DFT results

Crystal; Theory; Remark; n(633 nm)
amorphous Al42Si32La26 oxide; r2SCAN with HSE06's shift; a learned potential made the glass; 1.733
amorphous Zn65Mg21Ga7W7 oxide; r2SCAN with HSE06's shift; a learned potential made the glass; 1.968
melt-quenched amorphous 52.8SnO2–22.7Ga2O3–24.5ZnO (mol%); r2SCAN with HSE06's shift; a learned potential made the glass; 2.026
melt-quenched amorphous Si0.54Al0.26La0.14B0.06O0.795N0.65; r2SCAN with HSE06's shift; a learned potential made the glass; 1.856
melt-quenched amorphous 58.2SiO2–17Y2O3–12.8Al2O3–12.1La2O3 (mol%); r2SCAN with HSE06's shift; a learned potential made the glass; 1.749
amorphous Zn37In34Ga29 oxide; r2SCAN with HSE06's shift; a learned potential made the glass; 2.038
melt-quenched amorphous 38.4In2O3–40SnO2–14.4Ga2O3–7.2Al2O3 (mol%); r2SCAN with HSE06's shift; a learned potential made the glass; 2.032
amorphous In33Zn33Ga20Si14 oxide; r2SCAN with HSE06's shift; a learned potential made the glass; 1.944
melt-quenched amorphous 59.7ZnO–29.8MgO–10.5Al2O3 (mol%); r2SCAN with HSE06's shift; a learned potential made the glass; 1.843
melt-quenched amorphous B0.64Si0.36O1.307N0.249; r2SCAN with HSE06's shift; a learned potential made the glass; 1.549
melt-quenched amorphous 57SiO2–25.7MgO–11.7Al2O3–5.6TiO2 (mol%); r2SCAN with HSE06's shift; a learned potential made the glass; 1.593
melt-quenched amorphous 64.6ZnO–22.2Al2O3–4.4Ga2O3–8.9MgO (mol%); r2SCAN with HSE06's shift; a learned potential made the glass; 1.821
melt-quenched amorphous 34.2In2O3–32.5Ga2O3–33.3SnO2 (mol%); r2SCAN with HSE06's shift; a learned potential made the glass; 2.030
amorphous Sn41Si24In18Ga17 oxide; r2SCAN with HSE06's shift; a learned potential made the glass; 1.904
melt-quenched amorphous Al0.81La0.19O1.072N0.285; r2SCAN with HSE06's shift; a learned potential made the glass; 1.861
amorphous Zn57In25Sn18 oxide; r2SCAN with HSE06's shift; a learned potential made the glass; 2.119
amorphous Ga35Al27Si20Sn18 oxide; r2SCAN with HSE06's shift; a learned potential made the glass; 1.783
melt-quenched amorphous 59.2ZnO–29.1SnO2–11.7In2O3 (mol%); r2SCAN with HSE06's shift; a learned potential made the glass; 2.098
melt-quenched amorphous 45.9ZnO–36.5SnO2–17.6Ga2O3 (mol%); r2SCAN with HSE06's shift; a learned potential made the glass; 2.008
melt-quenched amorphous 44.4ZnO–38.6SnO2–17In2O3 (mol%); r2SCAN with HSE06's shift; a learned potential made the glass; 2.108
amorphous Zn46In20Ga17Si17 oxide; r2SCAN with HSE06's shift; a learned potential made the glass; 1.886
amorphous Zn57Sn43 oxide; r2SCAN with HSE06's shift; a learned potential made the glass; 2.074
amorphous N53Si42O5 at 2.909 g/cm³; r2SCAN with HSE06's shift; "a learned potential made the glass; this method failed a lab check: refractive index"; 2.007
melt-quenched amorphous C47B24H18N11 (mass density 2.899 g cm⁻³); r2SCAN with HSE06's shift; "a learned potential made the glass; this method failed a lab check: refractive index"; 2.644
melt-quenched amorphous 65.2In2O3–26.1SnO2–8.7Ga2O3 (mol%); r2SCAN with HSE06's shift; a learned potential made the glass; 2.123
amorphous In92Mg8 oxide; r2SCAN with HSE06's shift; a learned potential made the glass; 2.129
melt-quenched amorphous 78ZnO–22Ga2O3 (mol%); r2SCAN with HSE06's shift; a learned potential made the glass; 1.978
melt-quenched amorphous Si63H37 (mass density 2.173 g cm⁻³); r2SCAN with HSE06's shift; "a learned potential made the glass; this method failed a lab check: refractive index"; 3.587
melt-quenched amorphous Si38H33N29 (mass density 2.060 g cm⁻³); r2SCAN with HSE06's shift; "a learned potential made the glass; this method failed a lab check: refractive index"; 2.169
melt-quenched amorphous 65.5SiO2–12.7La2O3–8.5P2O5–13.3CaO (mol%); r2SCAN with HSE06's shift; a learned potential made the glass; 1.641
melt-quenched amorphous Si0.83La0.1Al0.07O0.555N0.906; r2SCAN with HSE06's shift; a learned potential made the glass; 1.911
amorphous Ga37Sn33In30 oxide; r2SCAN with HSE06's shift; a learned potential made the glass; 2.026